{"compound": "germanium-doped cubic BN (space group F-43m), 1.56% B-site substitution, 1.3×10²¹ cm⁻³", "system": "periodically doped with neutral impurities, r2SCAN cell parameters from before doping, excluding SOC", "method": "r²SCAN", "remark": "the same calculation in HSE06 missed its lab check", "calculated ΔEg on doping (host-like band edges) [eV]": -0.095}
{"compound": "gaseous Sb(SiMe3)2", "system": "name: bis(trimethylsilyl)antimony", "method": "binary-encounter-Bethe (BEB) theory on G0W0 levels//ωB97X-D3(BJ)", "remark": "not checked against measurements", "σ_ion (total, electron impact, 50 eV) [Å²]": 32.0, "σ_ion (total, electron impact, 70 eV) [Å²]": 32.5, "σ_ion (total, electron impact, 100 eV) [Å²]": 30.5, "σ_ion (total, electron impact, 200 eV) [Å²]": 22.9, "σ_ion (total, electron impact, 500 eV) [Å²]": 12.9, "σ_ion (total, electron impact, 1000 eV) [Å²]": 7.69}
{"compound": "Zn3MgSe4", "space_group": "P-43m", "system": "Al_{i}, chemically ordered alloy, growth conditions giving the lowest formation energy, Δμ(Al) = -0.07 eV with respect to elemental Al", "method": "r2SCAN with HSE06 band edges", "remark": "a lower state may be missing; an unsure finite-size correction; not checked against measurements", "defect formation energy at the valence band maximum (q = +3) [eV]": -1.98, "defect formation energy at mid-gap [eV]": 1.98}
{"compound": "bare Mo(110)", "system": "band of the antisymmetric deformation of CH3 bonded to three Mo (mixed with the umbrella of CH3 bonded to three Mo; the lower in wavenumber of 2 such; one mode per cell) at the reacting site after the step OMe* → O* + CH3* (earlier: OMe is adsorbed alone), 1.1 nm² cell", "method": "rev-vdW-DF2", "remark": "not checked against measurements; the product may have lower forms", "IR intensity per cell with the field normal to the surface [km/mol]": 3.6}
{"compound": "e + Ru(CO)4(pyridine) → Ru(CO)4⁻ + pyridine (dissociative attachment, gas phase)", "system": "py: pyridine", "method": "r2SCAN-D4//ωB97X-D3(BJ)", "remark": "not checked against measurements", "thermochemical threshold at 0 K [eV]": -0.98}
{"compound": "gas-phase dissociation SbMe2(SMe)⁺ → SbMe2 + SMe⁺ (rearranged)", "method": "ωB97M-V//ωB97X-D3(BJ)", "remark": "not checked against measurements", "fragmentation energy at 0 K [eV]": 2.47}
{"compound": "AlN(10-10) with OH on every surface Al and H on every surface N, one per atom", "system": "reaction O-H* + SiH3(NiPr2) → O-SiH3* + HNiPr2 (first ligand exchange), 0.93 nm² slab cell", "method": "r2SCAN+rVV10", "Si-O bond length of the newly formed bond in the product [Å]": 1.62}
{"compound": "rutile titania", "system": "Ni_{Ti}, net spin moment: 1 μB for charge -1, 2 μB for charge -2", "method": "r²SCAN", "remark": "the carrier changes its orbital on the way; depends on the cell's size; the host also self-traps holes; such barriers missed their lab check, and real ones can be far lower", "Marcus barrier for valence-band hole capture by the -2 charge state [eV]": 0.03}
{"compound": "rock salt magnesia", "system": "nearest-neighbor Na_{Mg}–Na_{Mg} pair, charge 0, spin 1, about D2h symmetry, nucleus: Mg with 6 O at 2.07 to 2.19 Å, 2.19 Å from the atom with the most spin, mean of 4 alike", "method": "PBEsol on HSE06 geometries", "remark": "HSE06, which gave the structure, may spread the hole too far; not a gapped ground state in this method", "²⁵Mg quadrupolar coupling constant CQ [MHz]": 2.24, "spin density integrated over the atom's Voronoi cell [electrons]": -0.002}
{"compound": "ferroelectric LN", "system": "Bi_{Nb}", "method": "HSE06", "remark": "spin-orbit coupling matters here, and is left out; the carriers may be the host's own; a charge may not be stable; the host's gap is unsure", "charge-state transition level (4+/0) referenced to the VBM [eV]": 1.17, "charge-state transition level (4+/0) under the CBM [eV]": 3.96}
{"compound": "an extra Rh atom in amorphous SiO2 with one OH group to six Si", "system": "charge +2, Fermi level at mid-gap, mean over cells' lowest sites", "method": "DD-PBE0 on r2SCAN geometries", "remark": "not checked against measurements; the glass is a bond-switching model", "solution energy relative to a free rhodium atom [eV]": -0.98}
{"compound": "β-silicon nitride", "space_group": "P6_3/m", "system": "S_{N}, 1 × 10²⁰ cm⁻³ defects of charge -1 at the N(2c) site on the C3 axis, excluding scattering by free carriers", "method": "PBEsol (partly with r2SCAN force constants) + T-matrix and Boltzmann transport", "remark": "the same calculation in r2SCAN missed its lab check on dopants that give free carriers; the defect's scattering is probably a little low; this method makes the pure crystal's conductivity far too high", "average rate of phonon scattering by defects at 2 THz [ns⁻¹]": 0.84, "average rate of phonon scattering by defects at 3 THz [ns⁻¹]": 8.7, "average rate of phonon scattering by defects at 4 THz [ns⁻¹]": 15, "average rate of phonon scattering by defects at 6 THz [ns⁻¹]": 200, "average rate of phonon scattering by defects at 8 THz [ns⁻¹]": 160, "average rate of phonon scattering by defects at 12 THz [ns⁻¹]": 150}
{"compound": "AlGa7As8", "space_group": "F-43m", "system": "Sn_{As}, ordered alloy, 16e Wyckoff site, 4-fold Ga coordination, average bond length 2.46 Å", "method": "DD-RSH-CAM", "remark": "a further charge may be stable; this method missed its lab check", "highest stable charge q [e]": 0.00, "lower end of the stable charge-state range [e]": -1}
{"compound": "CdMg3Te4", "space_group": "P-43m", "system": "As_{Cd}, atomically ordered alloy", "method": "G₀W₀@r2SCAN + r2SCAN+rVV10 relaxation energies", "remark": "spin-orbit coupling matters here, and is left out; the host's gap may be too narrow; not converged with the cell's size; not checked against measurements", "charge-state transition level (1+/0) referenced to the VBM [eV]": 2.00, "charge-state transition level (0/1-) referenced to the VBM [eV]": 2.40}
{"compound": "gaseous Al(iPr)2", "system": "name: diisopropylaluminium", "method": "binary-encounter-Bethe (BEB) theory on G0W0 levels//ωB97X-D3(BJ)", "remark": "not checked against measurements", "σ_ion (total, electron impact, 50 eV) [Å²]": 21.6, "σ_ion (total, electron impact, 70 eV) [Å²]": 22.2, "σ_ion (total, electron impact, 100 eV) [Å²]": 21.1, "σ_ion (total, electron impact, 200 eV) [Å²]": 16.2, "σ_ion (total, electron impact, 500 eV) [Å²]": 9.25, "σ_ion (total, electron impact, 1000 eV) [Å²]": 5.55}
{"compound": "α-aluminum oxide", "space_group": "R-3c", "system": "nearest-neighbor C_{O}–Si_{Al} pair, charge 0, C1 symmetry, local vibrational mode: the only one, mainly a stretch of Si-C", "method": "r²SCAN", "remark": "its lab check passed, but had no case like this", "harmonic vibrational frequency shift on substituting ³⁰Si for the defect's ²⁸Si [cm^-1]": -4.2, "Δω_harm (¹²C→¹³C at defect C) [cm^-1]": -30.3}
{"compound": "InS monolayer with the GaSe structure on polar monolayer Ga2Se3 with the α-In2Se3 structure", "system": "1×1 on 1×1 cells, the polar layer strained to fit, as the polar layer's dipole switches from away from GaSe-type InS to toward it", "method": "optB86b-vdW", "remark": "not checked against measurements; sensitive to the choice of valence shells", "area-normalized energy change [meV/Å²]": 0.74}
{"compound": "zinc-blende GaAs", "space_group": "F-43m", "system": "C on As's site next to Ga on As's site, charge 0, spin 1/2, about Cs symmetry, nucleus: Ga with 4 As at 2.45 to 2.46 Å, 6.17 Å from the atom with the most spin, mean of 2 alike", "method": "HSE06", "remark": "probably depends on the cell's size; the isotropic part lacks core polarization", "⁶⁹Ga isotropic hyperfine coupling [MHz]": 14.1, "dipolar hyperfine coupling T(⁶⁹Ga) (A∥ = A_iso + 2T) [MHz]": 6.17}
{"compound": "dissociation of adsorbed N2O into adsorbed NO and N on C2H5-precovered Ru(0001) (4.9 C2H5 per nm²)", "system": "simulation cell of 1.02 nm² in the surface plane", "method": "RPBE//rev-vdW-DF2", "remark": "the layer has a lower arrangement that the search missed; the layer rearranges into a higher form than its reference, and a lower one may exist; the search may have missed a lower arrangement of the layer", "reverse reaction barrier with respect to separately adsorbed products [eV]": 2.19, "change in transition-state energy from the clean surface, with both energies relative to the gas [eV]": 0.42}
{"compound": "Si(100)-2×1 fully covered by H-Si-Si-H dimers", "system": "one impact of a neutral 5 eV H atom, normal incidence, aimed 0.1 Å from the highest Si atom, on a line passing 0.58 Å from an H 1.4 Å above the top and 0.10 Å from an Si at the top, slab at 0 K, at the moment of greatest force on the projectile", "method": "r2SCAN molecular dynamics", "remark": "the total energy wasn't well conserved; one trajectory, not a mean", "instantaneous projectile kinetic energy [eV]": 1.29}
{"compound": "oxidation of the Ge–Si bond in the SiGe cluster model Ge(SiH3)(OH)2-SiH3 by HO2⁻ in water", "system": "with 2 extra water molecules treated explicitly, 1 mol L⁻¹ etchant, oxidation via a multistep mechanism", "method": "PBE0-D3(BJ)/SMD//B3LYP-D4", "remark": "this method missed its lab check; the change with temperature is unreliable; ωB97M-V's barriers for Ge and SiGe are far above those from measured etch rates", "decadic logarithm of the Eyring–Polanyi rate per bond in s⁻¹ at 80 °C with etchant at 1 mol dm⁻³": 6.3}
{"compound": "Mn at the Al site of the Σ11 (113) symmetric tilt grain boundary about [1-10] in L1₂ Al3Sc", "system": "number of solute atoms per unit GB area = 1.81 nm⁻²", "method": "PBEsol + Landauer transport", "remark": "the same calculation in r2SCAN missed its lab check on pure metals' clean boundaries; the functionals differ widely on the added resistance; what a magnetic solute adds depends strongly on the functional; may not be converged", "solute-induced increase in specific grain boundary resistance [fΩ m²]": 0.050, "area-normalized resistance [fΩ m²]": 1.77, "average reflection probability R [%]": 50.4, "conductance per area from the Landauer formula [×10¹⁵ S/m²]": 0.2853}
{"compound": "Mg-Zr co-doped h-BN-like GaN (16.7% Mg, 16.7% Zr of cation sites), constrained to be planar", "system": "in-plane lattice fixed to that of wurtzite (0001) at -2% biaxial strain, one Ga32Mg8Zr8N48 special quasirandom structure", "method": "r²SCAN", "remark": "not checked against measurements", "a [Å]": 3.227, "unit-cell parameter c [Å]": 5.192}
{"compound": "In-Ga-Zn oxide (amorphous, 1:3:2 metal atomic ratio)", "system": "Ga atom (neighbours O at 1.84, 1.85, 1.86 and 1.92 Å; nearest metal Zn at 2.82 Å; 4.86 Å from the defect) at an O vacancy with one H 3.6 Å away (charge 0; as H on metal; the missing O was bonded to 1 Ga and 3 Zn; the metals nearest to the vacant site are Zn at 1.4 Å, Ga at 1.8 Å, Ga at 3.2 Å, Zn at 3.4 Å and Ga at 3.6 Å)", "method": "r²SCAN", "remark": "not checked against measurements; a learned potential made the glass; this method's Ga and In couplings were 30 to 70% too small in two measured radicals; the isotropic part lacks core polarization; this form is never the stable one in HSE06", "⁶⁹Ga isotropic hyperfine coupling constant [MHz]": 77.4, "smallest-magnitude principal component of the ⁶⁹Ga HFC tensor [MHz]": 74.6, "intermediate-magnitude principal value of the ⁶⁹Ga hyperfine tensor [MHz]": 74.7, "principal ⁶⁹Ga hyperfine coupling constant of largest magnitude [MHz]": 82.9}